Hf$_{3}$SnSe$_{6}$Te$_{2}$, Br-on-Te substitution (next to 3 Hf) in a sheet, 1 in 6 by HSE06 hybrid DFT (remark: doubtful) => work function 5.35 eV